First-principles data

## Si, C_i, uncharged defects, concentration 1×10^20 cm^-3
r2SCAN + T-matrix and Boltzmann transport results
remark: this method missed its lab check; rough, as its electronic state depends on the k-points; rough, as an atom is too loosely held to be harmonic
phononic thermal conductivity kph at 200 K: 94.7 W m⁻¹ K⁻¹
phononic thermal conductivity kph at 400 K: 54.6 W m⁻¹ K⁻¹
phononic thermal conductivity kph at 600 K: 39.5 W m⁻¹ K⁻¹

## LiAuSn (P6_3/mmc, no. 194), at the r2SCAN equilibrium geometry
LAK results
Fermi velocity averaged over the Fermi surface: 11.8 ×10⁵ m/s

## clean (100) surface of TiN, reaction [C4H9O3P]H* + Mo(NtBu)2(NMe2)2 → [C4H9O3P]Mo(NtBu)2(NMe2)* + HNMe2 (Mo(NtBu)2(NMe2)2 = bis(tert-butylimido)bis(dimethylamido)molybdenum) at a full inhibitor layer of butylphosphonic acid (bound by BuPO3H2 → PC4H10O3* + ½ H2; 5.6 per nm²), less one molecule per cell,, 10 Pa gas pressure, 1.78 nm² cell
transition-state theory on optB88-vdW//r2SCAN+rVV10 results
remark: not checked against measurements; from a constrained structure, not a true saddle; the final products' energy is unknown; with estimated vibrations
log10(r_net / s⁻¹) per site at 150 °C, competing reactions neglected: -49.5
log10(r_net / s⁻¹) per site at 250 °C, competing reactions neglected: -41.5
log10(r_net / s⁻¹) per site at 350 °C, competing reactions neglected: -36.0

## Al5W (P6322)
r2SCAN + Boltzmann transport results
remark: this method missed its lab check
ρph along the a axis at 673 K: 24.0 uOhm cm
phonon-limited electrical resistivity along c at 673 K: 34.7 uOhm cm
ρph,avg at 673 K (average over directions): 26.8 uOhm cm